IrOF4 (C2/c); r2SCAN+rVV10; formation energy per atom -1.42 eV per atom